Calculated properties

| crystal | space group | method | remark | heat of formation [eV atom⁻¹] | experiment |
|---|---|---|---|---|---|
| Ag1 Cs3 H4 | Imm2, No. 44 | r²SCAN | - | -0.17 | - |
| PbSn2HgS4 | Cmmm | PBEsol | - | -0.37 | - |
| Ge1 O4 Ti1 | Cm, No. 8 | r²SCAN | - | -2.53 | - |
| Co4 Ni1 Pt3 | Pm, No. 6 | MACE-MPA-0 (machine-learned potential) | - | -0.05 | - |
| Au1 Pt4 U1 | F-43m, No. 216 | PBEsol | - | -0.52 | - |
| CrRuP | Pnma | SevenNet-l3i5 (machine-learned potential) | - | -0.44 | - |
| molybdenum hemicarbide | Pnma, No. 62 | LDA | doubtful: it includes the strain energy of another functional's geometry | -0.19 | Mo2C (phase not stated): formation enthalpy = -10.9 kcal/mol (298 K) |
| BaAgAl6 | P4/mmm | PET-OMAD-S (machine-learned potential) | - | -0.15 | - |
| Sb6WO12 | R-3 | r²SCAN | - | -1.63 | - |
| FeSe2I | C2/m | SOGGA | doubtful: it includes the strain energy of another functional's geometry | -0.20 | - |
| Au4 In1 Mn3 | I4/mmm, No. 139 | MACE-MPA-0 (machine-learned potential) | not the ground state | -0.08 | - |
| cabriite (Pd2CuSn) | - | r2SCAN-L | doubtful: it includes the strain energy of another functional's geometry | -0.29 | - |